Simulation summary

formula & case & functional & remark & highest-frequency Γ mode without LO–TO splitting [1/cm] \\
\hline
antifluorite Mg₂C & -3.6% uniaxial deformation along [001] & PBEsol & without LO-TO splitting & 434 \\